Simulation summary

Formula & Space group & Theory & Result \\
\hline
Ba₃CrNb₂O₉ & P3̄m1 & r2SCAN+U & rms displacement at 298 K (O, c) 0.075 Å; rms displacement at 298 K (O, perpendicular to c) 0.075 Å \\
maleevite (BaSi₂B₂O₈) & - & r²SCAN & rms displacement at 298 K (Ba, a) 0.091 Å; rms displacement at 298 K (Ba, b) 0.076 Å; rms displacement at 298 K (Ba, c) 0.081 Å; rms displacement at 298 K (Si, a) 0.065 Å; rms displacement at 298 K (Si, b) 0.059 Å; rms displacement at 298 K (Si, c) 0.058 Å \\
CsNH₂SO₃ & P2₁/c & r²SCAN & rms displacement at 298 K (H, a) 0.205 Å; rms displacement at 298 K (H, b) 0.217 Å; rms displacement at 298 K (H, c) 0.183 Å; rms displacement at 298 K (S, a) 0.131 Å; rms displacement at 298 K (S, b) 0.137 Å; rms displacement at 298 K (S, c) 0.141 Å \\
K₂AsH & Cmcm & r2SCAN+rVV10 & rms displacement at 298 K (H, a) 0.275 Å; rms displacement at 298 K (H, b) 0.178 Å; rms displacement at 298 K (H, c) 0.272 Å \\
wadeite-type Rb₂SnSi₃O₉ & - & r²SCAN & rms displacement at 298 K (O, c) 0.106 Å; rms displacement at 298 K (O, perpendicular to c) 0.096 Å \\
Zn₂CoTeO₆ & C2/c & r2SCAN+U & rms displacement at 298 K (Te, a) 0.063 Å; rms displacement at 298 K (Te, b) 0.057 Å; rms displacement at 298 K (Te, c) 0.055 Å; rms displacement at 298 K (O, a) 0.087 Å; rms displacement at 298 K (O, b) 0.080 Å; rms displacement at 298 K (O, c) 0.076 Å \\
alpha-Li₅GaO₄ & - & r²SCAN & rms displacement at 298 K (Li, a) 0.102 Å; rms displacement at 298 K (Li, b) 0.101 Å; rms displacement at 298 K (Li, c) 0.103 Å; rms displacement at 298 K (Ga, a) 0.067 Å; rms displacement at 298 K (Ga, b) 0.070 Å; rms displacement at 298 K (Ga, c) 0.069 Å \\
Rb₃VO(CO₃)(O₂)₂ & Cm & r²SCAN & rms displacement at 298 K (Rb, a) 0.167 Å; rms displacement at 298 K (Rb, b) 0.143 Å; rms displacement at 298 K (Rb, c) 0.141 Å; rms displacement at 298 K (V, a) 0.122 Å; rms displacement at 298 K (V, b) 0.125 Å; rms displacement at 298 K (V, c) 0.112 Å \\
Cu₂MgCr₄S₈ & R3̄m & r²SCAN & rms displacement at 298 K (Cu, c) 0.076 Å; rms displacement at 298 K (Cu, perpendicular to c) 0.137 Å; rms displacement at 298 K (Mg, c) 0.073 Å; rms displacement at 298 K (Mg, perpendicular to c) 0.108 Å; rms displacement at 298 K (Cr, c) 0.071 Å; rms displacement at 298 K (Cr, perpendicular to c) 0.071 Å \\
Ba6SrZr(BO3)6 & R-3 & r²SCAN & rms displacement at 298 K (Ba, c) 0.095 Å; rms displacement at 298 K (Ba, perpendicular to c) 0.094 Å; rms displacement at 298 K (Sr, c) 0.084 Å; rms displacement at 298 K (Sr, perpendicular to c) 0.090 Å; rms displacement at 298 K (Zr, c) 0.065 Å; rms displacement at 298 K (Zr, perpendicular to c) 0.074 Å \\
SrGaF₅ & C2/c & r²SCAN & rms displacement at 298 K (F, a) 0.165 Å; rms displacement at 298 K (F, b) 0.160 Å; rms displacement at 298 K (F, c) 0.150 Å \\
YPt4In4 & P63/mmc & r²SCAN & rms displacement at 298 K (Y, c) 0.071 Å; rms displacement at 298 K (Y, perpendicular to c) 0.078 Å; rms displacement at 298 K (Pt, c) 0.079 Å; rms displacement at 298 K (Pt, perpendicular to c) 0.085 Å; rms displacement at 298 K (In, c) 0.087 Å; rms displacement at 298 K (In, perpendicular to c) 0.085 Å \\
Cs₃AsO₄ & Pnma & r²SCAN & rms displacement at 298 K (Cs, a) 0.148 Å; rms displacement at 298 K (Cs, b) 0.150 Å; rms displacement at 298 K (Cs, c) 0.152 Å; rms displacement at 298 K (As, a) 0.112 Å; rms displacement at 298 K (As, b) 0.110 Å; rms displacement at 298 K (As, c) 0.111 Å \\
CoIrAsO₆ & P3̄1c & r2SCAN+U & rms displacement at 298 K (Co, c) 0.078 Å; rms displacement at 298 K (Co, perpendicular to c) 0.068 Å; rms displacement at 298 K (Ir, c) 0.060 Å; rms displacement at 298 K (Ir, perpendicular to c) 0.053 Å; rms displacement at 298 K (As, c) 0.074 Å; rms displacement at 298 K (As, perpendicular to c) 0.057 Å \\
ordered Mg₀.₅Cd₀.₅S & P3m1 & r²SCAN & rms displacement at 298 K (Mg, c) 0.121 Å; rms displacement at 298 K (Mg, perpendicular to c) 0.114 Å; rms displacement at 298 K (Cd, c) 0.128 Å; rms displacement at 298 K (Cd, perpendicular to c) 0.128 Å; rms displacement at 298 K (S, c) 0.112 Å; rms displacement at 298 K (S, perpendicular to c) 0.112 Å \\
Mg₂TaVO₆ & R3 & r2SCAN+U & rms displacement at 298 K (O, c) 0.076 Å; rms displacement at 298 K (O, perpendicular to c) 0.072 Å \\
Y₂ScN₃ & P3̄m1 & r²SCAN & rms displacement at 298 K (Y, c) 0.059 Å; rms displacement at 298 K (Y, perpendicular to c) 0.055 Å; rms displacement at 298 K (Sc, c) 0.060 Å; rms displacement at 298 K (Sc, perpendicular to c) 0.073 Å; rms displacement at 298 K (N, c) 0.068 Å; rms displacement at 298 K (N, perpendicular to c) 0.069 Å \\
BaCu₂O₂ & I4₁/amd & r²SCAN & rms displacement at 298 K (Ba, c) 0.096 Å; rms displacement at 298 K (Ba, perpendicular to c) 0.109 Å; rms displacement at 298 K (Cu, c) 0.139 Å; rms displacement at 298 K (Cu, perpendicular to c) 0.116 Å; rms displacement at 298 K (O, c) 0.106 Å; rms displacement at 298 K (O, perpendicular to c) 0.127 Å \\
Ag₄P₂S₇ & C2/c & r²SCAN & rms displacement at 298 K (S, a) 0.126 Å; rms displacement at 298 K (S, b) 0.126 Å; rms displacement at 298 K (S, c) 0.128 Å \\
LaAs2P3 & P21/m & r²SCAN & rms displacement at 298 K (La, a) 0.119 Å; rms displacement at 298 K (La, b) 0.098 Å; rms displacement at 298 K (La, c) 0.086 Å; rms displacement at 298 K (As, a) 0.116 Å; rms displacement at 298 K (As, b) 0.109 Å; rms displacement at 298 K (As, c) 0.106 Å \\
ScAlSe3 & Pnma & r2SCAN+rVV10 & rms displacement at 298 K (Se, a) 0.110 Å; rms displacement at 298 K (Se, b) 0.098 Å; rms displacement at 298 K (Se, c) 0.109 Å \\
BaCaMgSb₂ & Cmc2₁ & r2SCAN+rVV10 & rms displacement at 298 K (Ba, a) 0.108 Å; rms displacement at 298 K (Ba, b) 0.101 Å; rms displacement at 298 K (Ba, c) 0.132 Å; rms displacement at 298 K (Ca, a) 0.105 Å; rms displacement at 298 K (Ca, b) 0.121 Å; rms displacement at 298 K (Ca, c) 0.099 Å \\
TlCuHfS3 & Cmcm & r²SCAN & rms displacement at 298 K (Hf, a) 0.077 Å; rms displacement at 298 K (Hf, b) 0.101 Å; rms displacement at 298 K (Hf, c) 0.088 Å; rms displacement at 298 K (S, a) 0.088 Å; rms displacement at 298 K (S, b) 0.098 Å; rms displacement at 298 K (S, c) 0.089 Å \\
Y₆MnSn₂S₁₄ & P3 & r²SCAN & rms displacement at 298 K (S, c) 0.097 Å; rms displacement at 298 K (S, perpendicular to c) 0.096 Å \\
InAl₂CrS₆ & C2/c & r²SCAN & rms displacement at 298 K (In, a) 0.102 Å; rms displacement at 298 K (In, b) 0.092 Å; rms displacement at 298 K (In, c) 0.088 Å; rms displacement at 298 K (Al, a) 0.085 Å; rms displacement at 298 K (Al, b) 0.088 Å; rms displacement at 298 K (Al, c) 0.087 Å \\
Ba₂Cu(PO₄)₂ & C2/m & r²SCAN & rms displacement at 298 K (P, a) 0.080 Å; rms displacement at 298 K (P, b) 0.083 Å; rms displacement at 298 K (P, c) 0.090 Å; rms displacement at 298 K (O, a) 0.099 Å; rms displacement at 298 K (O, b) 0.114 Å; rms displacement at 298 K (O, c) 0.116 Å \\
NaNdS₂ & R3̄m & r²SCAN & rms displacement at 298 K (Na, c) 0.128 Å; rms displacement at 298 K (Na, perpendicular to c) 0.146 Å; rms displacement at 298 K (Nd, c) 0.106 Å; rms displacement at 298 K (Nd, perpendicular to c) 0.081 Å; rms displacement at 298 K (S, c) 0.099 Å; rms displacement at 298 K (S, perpendicular to c) 0.092 Å \\
Sr₂YPtO₆ & P2₁/c & r²SCAN & rms displacement at 298 K (Sr, a) 0.090 Å; rms displacement at 298 K (Sr, b) 0.093 Å; rms displacement at 298 K (Sr, c) 0.090 Å; rms displacement at 298 K (Y, a) 0.064 Å; rms displacement at 298 K (Y, b) 0.063 Å; rms displacement at 298 K (Y, c) 0.064 Å \\
orthorhombic Ca₃AsN & - & r²SCAN & rms displacement at 298 K (N, a) 0.079 Å; rms displacement at 298 K (N, b) 0.078 Å; rms displacement at 298 K (N, c) 0.080 Å \\
InTaS₂ & P6̄m2 & r²SCAN & rms displacement at 298 K (In, c) 0.122 Å; rms displacement at 298 K (In, perpendicular to c) 0.190 Å; rms displacement at 298 K (Ta, c) 0.071 Å; rms displacement at 298 K (Ta, perpendicular to c) 0.066 Å; rms displacement at 298 K (S, c) 0.077 Å; rms displacement at 298 K (S, perpendicular to c) 0.076 Å \\
Ca₂GeO₄ & P2₁/c & r²SCAN & rms displacement at 298 K (Ca, a) 0.092 Å; rms displacement at 298 K (Ca, b) 0.084 Å; rms displacement at 298 K (Ca, c) 0.090 Å; rms displacement at 298 K (Ge, a) 0.070 Å; rms displacement at 298 K (Ge, b) 0.065 Å; rms displacement at 298 K (Ge, c) 0.075 Å \\
LiInF₄ & Pbcn & r²SCAN & rms displacement at 298 K (Li, a) 0.123 Å; rms displacement at 298 K (Li, b) 0.116 Å; rms displacement at 298 K (Li, c) 0.112 Å; rms displacement at 298 K (In, a) 0.074 Å; rms displacement at 298 K (In, b) 0.083 Å; rms displacement at 298 K (In, c) 0.078 Å \\